DFT results

crystal  space group  case  method  result
monoclinic InCdAgSe$_3$  No. 8  point defect $\mathrm{Co_{In}}$  r²SCAN+rVV10 with HSE06 band edges  number of unpaired electrons (q = 0) 4; number of unpaired electrons (q = -1) 3
(001)-oriented orthorhombic TaY$_2$LaO$_7$ surface  No. 63  Y$_2$O$_3$-terminated, with 2 O beneath, from the bulk band edges  HSE06  electron affinity (EA) 0.60 eV